First-principles data

single V atom substituted for Mo in free-standing monolayer 2H-MoTe2 by dielectric-dependent range-separated hybrid r²SCAN => thermodynamically stable charge state with the Fermi level at mid-gap -1 e, q_max (stable charge states) 1 e, q_min (stable charge states) -1 e
an O vacancy near the interface of amorphous Al2O3 on amorphous InGa3Zn2O8, 0.3 Å into the amorphous InGa3Zn2O8 from interface 1, total charge 0, reaction: the O vacancy + H2 → 2 H on its cations by HISS + transition-state theory with a kT/h prefactor (remark: one path at one site in one model; the products have a lower arrangement; not checked against measurements) => log10 k_−1 (k_−1 in s⁻¹, reverse step, ZPE-corrected) at 125 °C 2.0, log10 k_−1 (k_−1 in s⁻¹, reverse step, ZPE-corrected) at 400 °C 6.7
HfZrO4 [Pc], W on Hf's site next to a vacancy of Hf, an ordered alloy, in its lowest form at each charge by HSE06 (remark: energies and stresses disagree on it; not checked against measurements) => linear pressure coefficient of ε(-2/-3) − E_VBM 11 meV/GPa, linear pressure coefficient of E_CBM − ε(-2/-3) 0 meV/GPa
the aqueous oxidation of the Si-Si bond of SiH3-SiH3 (a cluster model of silicon) by H2O2 with HF, 3 further explicit waters, etchant at 1 mol/L, its parts already together, one-step oxidation by ωB97M-V/SMD//B3LYP-D4 (remark: this method missed its lab check; the change with temperature is unreliable) => effective activation Gibbs energy at 80 °C (maximum rise above the lowest preceding minimum, reactants included) 142.6 kJ mol⁻¹, log10 of the Eyring rate constant per bond (s⁻¹) at 80 °C and 1 M preassociated etchant -8.2
H2 adsorbed on Ru(0001) with an I precoverage of 5.9 nm⁻², surface cell area 1.02 nm² by RPBE//rev-vdW-DF2 (remark: the same calculation in rev-vdW-DF2 missed its lab check on clean surfaces; it may split as it lands) => adsorption energy difference from the bare surface (positive if weaker) 0.10 eV
monoclinic (P21/c) Hf0.5Zr0.5O2 with Ce on 6.25% of the cation sites, clamped to the polar phase's (111) plane at -1% biaxial strain, in its own lowest orientation, one quasi-random Hf15Zr15Ce2O64 cell by r2SCAN (remark: not checked against measurements; the monoclinic phase is strongly distorted) => shortest pseudocubic lattice parameter 5.088 Å, intermediate pseudo-cubic cell parameter 5.202 Å, length of the longest pseudocubic cell edge 5.406 Å
OH/NH-covered β-Si3N4(0001), with 6.0 OH nm⁻² and 6.0 NH nm⁻², reaction N-H* + Hf(NMe2)4 → N-Hf(NMe2)3* + HNMe2 (Hf(NMe2)4 = tetrakis(dimethylamido)hafnium) at a full inhibitor layer of (dimethylamino)trimethylsilane (bound by SiMe3(NMe2) + H* → SiC3H9* + C2H7N; 2.0 per nm²), less one molecule per cell,, 1.50 nm² supercell by HSE06-D3(BJ)//r²SCAN+rVV10 (remark: not checked against measurements; an unconfirmed saddle; other bonds change too; the slab has a lower form) => ΔETS (vs. separated reactants) 0.02 eV, Ea from the adsorbed state 1.38 eV, increase in TS energy caused by the inhibitor, relative to the uninhibited surface, each at its best site 0.35 eV
reaction Ru(s) + SiH(CH3)3(g) → RuSi(s) + 1/2 C(s) + 5/2 CH4(g) by optB88-vdW//rev-vdW-DF2 (remark: not checked against measurements) => electronic contribution to the reaction energy -1.34 eV, reaction free energy at 200 °C with each gas at 1 bar -2.07 eV, reaction free energy at 300 °C with each gas at 1 bar -2.23 eV, reaction free energy at 400 °C with each gas at 1 bar -2.37 eV
Br⁻ production by DEA to gas-phase MoCl3Br2 with MoCl3Br as the neutral fragment by PBE0-D3(BJ)//ωB97X-D3(BJ) (remark: not checked against measurements) => thermodynamic energy threshold E_thr at 0 K -1.99 eV
monoclinic HfO2, C_i center, net spin moment: 1 μB for charge -3, 0 μB for charge -4, metastable defect configuration for charge -3 by DD-r²SCAN (remark: one charge is never the lowest (negative U); the same atoms are lower as another defect; an unsure charge correction; the host also self-traps holes; such barriers missed their lab check, and real ones can be far lower) => activation barrier for capture of a hole at charge -4, Marcus model 1.83 eV
CH3 on an initially clean (110) surface of NiAl, coverage 1.08 × 10¹⁴ cm⁻², molecular state by vdW-DF2 => shortest C_ads–Al_surf bond distance 2.02 Å
Mo (110), bare, reaction Hf(OiPr)4 → C12H27HfO4* + H* (by C-H scission; Hf(OiPr)4 = tetraisopropoxohafnium), 1.54 nm² supercell, gas pressure 10 Pa by transition-state theory on rev-vdW-DF2//r²SCAN+rVV10 (remark: this method missed its lab check on sticking probabilities; with estimated vibrations) => activation energy for reaction out of the adsorbed state from the Arrhenius equation at 250 °C 0.45 eV, common logarithm of the forward reaction rate coefficient (per second, from the adsorbed state) at 250 °C 8.3, log10 kr (reverse reaction, kr in s⁻¹) at 250 °C 1.2, decadic logarithm of the reaction probability per incident molecule at 250 °C 0.0
nonpolar Pbcn phase of ZrO2 with 6.25% cation-site Sc and 3.12% anion-site F substitution, unstressed, disorder represented by a single Zr30Sc2O62F2 quasirandom cell by HSE06 on r²SCAN+rVV10 geometries (remark: not checked against measurements) => computed Eg (counting any defect levels) 6.16 eV
amorphous TiO2 film surface with an areal OH density of 4.1/nm², reaction O-[C5H13O2Si]* + MoCl5 → O-MoCl4* + [C5H13O2Si]Cl* at a full inhibitor layer of trimethoxy(propyl)silane (bound by Si(nPr)(OMe)3 + H* → SiC5H13O2* + CH4O; 2.0 per nm²), less one molecule per cell,, 1.46 nm² supercell by HSE06-D3(BJ)//r²SCAN+rVV10 (remark: not checked against measurements; one patch of a glass that a learned potential made) => reaction energy before product desorption, relative to the separated reactants -1.50 eV
SiGe (F-43m) with Ga replacing 0.926% of the Si atoms (2.2×10²⁰ cm⁻³), ordered-alloy model without spin-orbit coupling, periodic arrangement of neutral dopant atoms, undoped bulk r2SCAN cell dimensions by TASK on r²SCAN geometries (remark: the same calculation in HSE06 missed its lab check) => rigid-band optical mass of the undoped host at the same hole density 0.264 m₀, unscreened plasma frequency ħω_p (rigid-band model of the undoped host, same hole density) 1.07 eV
gaseous SbH2(vinyl), name: dihydrido(vinyl)antimony by ωB97M-V without VV10//ωB97X-D3(BJ) (remark: not checked against measurements) => mean static electronic polarisability 10.5 Å³
rutile SnO2 [P42/mnm, no. 136], Cr_i center by DD-RSH-CAM (remark: this charge state isn't settled) => shortest Cr–O bond length, q = +6 1.78 Å, shortest Cr–O bond length, q = +3 1.88 Å
Be-doped anatase TiO2 (1 Be substituting for Ti and 1 interstitial Be per 16 formula units), lowest-energy config. found, stress = 0, SG P1, ideal anatase axes, a ≤ b, single domain, const. strain, T = 0 K by r²SCAN+rVV10 with PBEsol's Born charges and ε∞ (remark: this method missed its lab check; the cell is polar, so this may be a frozen ferroelectric's response) => effective dielectric constant along the b axis over a ±1 MV/cm field range 53.5, induced dipole moment per unit volume along b at 1 MV/cm (dielectrically stiffer sense) 4.57 μC cm⁻², stored energy density U under an electric field of 1 MV/cm in the less polarizable sense along b 2.27 J/cm³, induced dipole moment per unit volume at 1 MV/cm along the dielectrically softer sense of b 4.73 μC cm⁻², volumetric capacitive energy density at 1 MV cm⁻¹ along b, for the field sign giving the larger induced polarization 2.37 J/cm³
H⁻ production by DEA to gas-phase TaHCl4 with TaCl4 as the neutral fragment by PBE0-D3(BJ)//ωB97X-D3(BJ) (remark: not checked against measurements) => thermodynamic energy threshold E_thr at 0 K 1.80 eV
the reactant complex of the gas-phase ligand exchange MoCl4 + Si2H6 → MoHCl3 + SiH3SiH2Cl, triplet by ωB97X-D3(BJ) => Mo–Cl distance (bond broken in the reaction) 2.25 Å, MBO of the Mo–Cl bond that breaks in the reaction 1.06, Si–H distance (bond broken in the reaction) 1.51 Å, MBO of the Si–H bond that breaks in the reaction 0.68, r(Mo–H) for the bond made in the reaction 1.99 Å, Mayer bond order of the Mo–H bond formed in the reaction 0.24
one Ru-for-Si substitution 0.4 Å deep in ZrSi2(021) with Si termination, axes c < a < b, Ru relaxes off the site by rev-vdW-DF2 (remark: this method missed its lab check on pure metals) => substitutional formation energy E_form (Ru supplied by solid ruthenium, Si removed to solid silicon) -0.14 eV, energy of segregation from the corresponding site 5.3 Å deep to this site (negative if favorable) -1.36 eV
indium aluminum arsenide In3AlAs4 [P-43m, no. 215], Mo_Al center, ordered alloy by DD-RSH-CAM => no-phonon line energy for hole trapping by the defect in charge state 0 0.96 eV, dFC (hole capture, initial charge state 0) 0.23 eV, average phonon energy for hole capture in charge state 0 21 meV, Huang–Rhys factor S (lower bound, hole capture, q = 0) 11.0, classical activation energy for non-radiative capture of a hole by the defect with charge 0 0.58 eV, photoluminescence peak energy for radiative recombination of a valence-band hole with the defect in charge state 0 0.73 eV
hcp Ru(0001) / melt-quenched Ta2ON (thickness ≈ 10 Å) / hcp Ru(0001) trilayer, best of 3 small samples by total energy, bottom/middle/top order, close-packed rows ∥ close-packed rows by r2SCAN (remark: a learned potential made the glass) => mean net atomic charge of interlayer O (Bader analysis) -1.30 e, mean net atomic charge of interlayer Ta (Bader analysis) 1.74 e, mean net atomic charge of interlayer N (Bader analysis) -1.67 e
single Ir atom adsorbed on Cu(111) at a biaxial strain of −3% by transition-state theory on r²SCAN+rVV10 (remark: not checked against measurements; only a scale, as the barrier is under 3 kT) => jump rate per path along the easiest diffusion direction at 250 °C 2.1e+11 s⁻¹, jump rate per path along the easiest diffusion direction at 400 °C 3.5e+11 s⁻¹
Si-terminated fluorite NiSi2(111) under a thin melt-quenched SiC layer, 44 overlayer atoms per nm² in a surface cell of 151 Å², substrate cut with the next (Ni) layer 0.78 Å below its top layer, 2 samples averaged by LAK + Boltzmann transport (remark: the same calculation in r2SCAN missed its lab check on pure metals; a learned potential made the layer) => degree of diffuse electron scattering, 1 - p (0 when purely specular) 0.780, (ρ − ρ_bulk)·d per surface of a thick film 24.43 μΩ cm nm
a free-standing (112) film of 8 cation layers cut from tetragonal (P42/nmc) ZrO2, indexed on a 3.6 × 3.6 × 5.2 Å cell, with 3 HCl taken up on each face per 37 Å² cell by LDA on r²SCAN+rVV10 geometries (remark: not checked against measurements) => energy of the parent bulk crystal relative to the bulk monoclinic (P21/c) phase 54.7 meV per cation
extra H2O (molecular or dissociated to form two hydroxyls) in amorphous Ga2O3, at a site beside a void where it rests at charge 0 as two hydroxyls, with O bonded to Ga at 1.90 Å, Ga at 1.92 Å, and O bonded to Ga at 1.87 Å, Ga at 2.25 Å, Fermi level at the conduction band minimum, against water vapour by r2SCAN (remark: a learned potential made the glass; not checked against measurements, and a related check on crystals missed; without dispersion; one site in one model) => E^f (q = 0) -1.40 eV
CCO(a) → CO(a) + C(a) on the rhodium (111) surface by RPBE//rev-vdW-DF2 (remark: not checked against measurements) => reaction energy for separately adsorbed reactants and products -0.54 eV
amorphous InGaZnO4, O atom (of a hydroxyl; neighbours Zn at 1.95 Å (which has 4 O), In at 2.11 Å (6 O), In at 2.41 Å (6 O); H at 0.979 Å; 0.98 Å from the defect) at interstitial H (charge +1; as a hydroxyl; nearest metals Zn at 2.3 Å, Zn at 2.5 Å, In at 2.5 Å, In at 2.6 Å and In at 2.8 Å) by HSE06 on r²SCAN geometries (remark: such values missed their lab check; a learned potential made the glass) => ¹⁷O quadrupolar coupling constant C_Q -4.89 MHz, EFG asymmetry parameter η 0.32
gaseous Rh(MeCp)2⁻, anion of: bis(methylcyclopentadienyl)rhodium by ωB97M-V//ωB97X-D3(BJ) (remark: a ground state's spin is unsure) => spin multiplicity of the ground state 3
formation of surface-bound cyclopentadiene and H* from cyclo[CH2CH2CHCHCH]* on RhAl(110) terminated by both aluminum and rhodium by rev-vdW-DF2 (remark: not checked against measurements) => reaction energy for separately adsorbed reactants and products -0.40 eV
3C-SiC (F-43m) with B on 3.7% of the Si sites (1.8×10²¹ cm⁻³), periodic array of neutral dopants, at the undoped r2SCAN lattice, no spin-orbit coupling by r2SCAN (remark: not checked against measurements) => Fermi level position below the VBM in a rigid-band model of the undoped host with the same number of holes 0.180 eV, D(EF) for rigid bands of the pure host at matched hole density 1.4e+22 per eV per cm³